Computed values

Crystal; Symmetry; Case; Method; Result
Pt2HgGa; P4/mmm; (001) surface; learned potential, on a structure that it relaxed and DFT didn't; "MLIP adsorption energy of O (MLIP-relaxed structure, no DFT relaxation) 2.69 eV; ML-potential ΔE_ads(OH) on the ML-relaxed, not DFT-relaxed, structure 0.74 eV; O adsorption energy minus OH adsorption energy from a machine-learned potential (geometry optimised with that potential, not DFT) 1.95 eV"
Fe3Rh2Ga; Immm; (001) surface, slab: large; learned potential, on a structure that it relaxed and DFT didn't; MLIP adsorption energy of O (MLIP-relaxed structure, no DFT relaxation) 0.61 eV
tetragonal Fe₄Pt₅ (301) surface; #139; -; learned potential, on a structure that it relaxed and DFT didn't; "MLIP adsorption energy of O (MLIP-relaxed structure, no DFT relaxation) 0.11 eV; ML-potential ΔE_ads(CO) on the ML-relaxed, not DFT-relaxed, structure -1.54 eV; O adsorption energy minus CO adsorption energy from a machine-learned potential (geometry optimised with that potential, not DFT) 1.65 eV"
rhombohedral Pt₃Ag (10-116) surface; #166; -; learned potential, on a structure that it relaxed and DFT didn't; "MLIP adsorption energy of O (MLIP-relaxed structure, no DFT relaxation) 1.38 eV; ML-potential ΔE_ads(CO) on the ML-relaxed, not DFT-relaxed, structure -1.72 eV; O adsorption energy minus CO adsorption energy from a machine-learned potential (geometry optimised with that potential, not DFT) 3.10 eV"
rhombohedral Pd₂CuAg (0001) surface; #166; -; learned potential, on a structure that it relaxed and DFT didn't; "MLIP adsorption energy of O (MLIP-relaxed structure, no DFT relaxation) 1.71 eV; ML-potential ΔE_ads(OH) on the ML-relaxed, not DFT-relaxed, structure 0.86 eV; O adsorption energy minus OH adsorption energy from a machine-learned potential (geometry optimised with that potential, not DFT) 0.85 eV"
hexagonal Pt₃Hg₂Ga (0001) surface; #191; -; learned potential, on a structure that it relaxed and DFT didn't; "MLIP adsorption energy of O (MLIP-relaxed structure, no DFT relaxation) 2.37 eV; ML-potential ΔE_ads(OH) on the ML-relaxed, not DFT-relaxed, structure 0.73 eV; O adsorption energy minus OH adsorption energy from a machine-learned potential (geometry optimised with that potential, not DFT) 1.65 eV"
trigonal MnNi₂Pt₃ (0001) surface; #164; -; learned potential, on a structure that it relaxed and DFT didn't; MLIP adsorption energy of O (MLIP-relaxed structure, no DFT relaxation) 1.36 eV
orthorhombic GaIrO₄ (100) surface; #65; slab: large; learned potential, on a structure that it relaxed and DFT didn't; MLIP adsorption energy of O (MLIP-relaxed structure, no DFT relaxation) 3.70 eV
Fe3AlTe2; P63/mmc; (0001) surface, slab: large; learned potential, on a structure that it relaxed and DFT didn't; MLIP adsorption energy of O (MLIP-relaxed structure, no DFT relaxation) 1.86 eV